Simulation summary

- the reaction SiCl3CH3* → SiCl2CH3* + Cl* on Si-terminated IrSi(011) (axes b < a < c): optB88-vdW//rev-vdW-DF2 (remark: not checked against measurements) ΔE_rxn (species adsorbed separately) -1.42 eV